Simulation summary

r2SCAN run on Ti2Se (Pnma) finished: bulk modulus = 136 GPa
r2SCAN run on FeCoRu2As8 (P2/m) finished: volume = 16.1 Å³ per atom
r2SCAN run on Zr3NbOs3Si2 (P-62m) finished: volume = 16.9 Å³ per atom
r2SCAN+rVV10 run on Cr3TeSe2 (Cmcm) finished: formation energy = -0.55 eV per atom
r2SCAN run on (101) MnFeSi2 surface (P2_1) finished: surface energy = 1.75 J/m²
r2SCAN run on GeIrO4 (P2_1/c) finished: largest atomic moment = 0.30 μB, magnetisation = 0.00 T, lead of parallel spins over the best other order = -23 meV per magnetic atom
r2SCAN+U run on CuMnO2 (Pnma) finished: net magnetic moment = 0.00 μB per atom
r2SCAN run on γ-magnesium orthogermanate finished: bulk modulus = 177 GPa [lab value: bulk modulus = 179 GPa (spinel, single crystal, 298 K, adiabatic)]
r2SCAN+rVV10 run on Sc4C3 (I-43d) finished: volume = 13.2 Å³ per atom
r2SCAN+U run on ZnFe2V3O11 (P-1) finished: density = 4.03 g/cm³, energy above competing phases = 18 meV/atom
r2SCAN+U run on Fe2AlO4 (Imma) finished: shear modulus = 86 GPa, Young's modulus = 225 GPa
PBEsol+DMFT at 600 K with a fixed double counting, paramagnetic run on Ta3Fe3Co3ZnAl2 (Imm2), double counting: fixed, bands: pbesol, kelvin: 600 finished: paramagnet's gap by DMFT = 0.0 eV, mass enhancement by DMFT = 1.64, electronic heat capacity coefficient γ by DMFT, per formula unit = 49.7 mJ/(mol K²), paramagnet's largest lasting local moment along one axis by DMFT = 0.43 μB, largest instantaneous local moment along one axis by DMFT = 1.70 μB
r2SCAN+rVV10 run on LiHg2InS4 (I-4) finished: net magnetic moment = 0.00 μB per atom
r2SCAN run on NaZnAlN2 (P2/m) finished: volume = 11.8 Å³ per atom
r2SCAN run on rock salt magnesium selenide (Fm-3m), ISPIN = 1 finished: density = 4.19 g/cm³, cohesive energy = 3.58 eV/atom [lab value: MgSe (phase not stated): cohesive energy = 662 kJ/mol (heats of formation); MgSe (rock salt, Fm-3m): density = 4.21 g/cm³]
r2SCAN run on Ga2Ge3N4 (P1) finished: density = 5.11 g/cm³, energy above competing phases = 172 meV/atom, cohesive energy = 4.23 eV/atom
r2SCAN run on HfPdAuAl (P42/mmc), no spin finished: volume = 17.0 Å³ per atom
r2SCAN run on La2Be2GeAs (P63mc) finished: net magnetic moment = 0.00 μB per atom
r2SCAN run on CaBe(CO3)2 (C2/c) finished: density = 2.76 g/cm³, energy above competing phases = 17 meV/atom, cohesive energy = 6.02 eV/atom
r2SCAN run on Ba2Cu2Se3 (Imm2) finished: volume = 30.7 Å³ per atom
r2SCAN+rVV10 run on NaLi3Sr2S4 (P4/nmm) finished: shear modulus = 33 GPa, Young's modulus = 81 GPa
r2SCAN run on LuCo2Tl (Pmma) finished: density = 11.58 g/cm³, energy above competing phases = 36 meV/atom, cohesive energy = 4.09 eV/atom, states at Fermi level = 0.49 per eV per atom
r2SCAN run on AgZrNSe (Pmmn) finished: density = 6.73 g/cm³, cohesive energy = 5.15 eV/atom
r2SCAN+U run on V3O5 (trivanadium pentoxide) (Cmcm) finished: formation energy = -2.51 eV per atom [lab value: V3O5 (P2/c): formation enthalpy = -462 kcal/mol (298 K)]